DFT results

Rh2Ni3Y (P6/mmm) by GGA-PBEsol → crystal density 9.049 g/cc, avg. NN distance rNN 2.539 angstrom, lattice parameter a 4.928 angstrom, c-axis lattice parameter 4.109 angstrom, mean Ni–neighbor distance (6 nearest neighbors) 2.475 angstrom, mean Rh–neighbor distance (6 nearest neighbors) 2.499 angstrom
GaAlN2 (P3m1), (11-20) surface, 4.8 Å film by PET-OMAD-S (machine-learned potential) → surface energy σ 2.1 J/m^2
Sn3PbS4 (Pm-3m) by GGA-PBEsol → incompressibility 62 GPa
CuPtHf2, slab model of the (110) surface, thickness of about 9 Å, with substitution of the outermost Cu by Au by GGA-PBE → avg. NN distance rNN 2.791 angstrom, geometric thickness (center to center of the outermost atoms) 7.323 angstrom, nearest-neighbour separation between a substitutional atom and the host film 2.816 angstrom